1. Ta-Mn-Ir-Rh compound Ta2Mn2IrRh3 [Fmmm]: r2SCAN (remark: doubtful: it relaxed to a cell whose proportions differ from the given one's by over 8%) energy of mixing from TaMnIr2 and TaMnRh2 in the P4/mmm structure -6.378 meV/atom, Poisson's ratio (Hill average) 0.317, longitudinal speed of sound in a polycrystal 5.144 km/s, transverse speed of sound in a polycrystal 2.665 km/s, elastic Debye temperature 361.8 K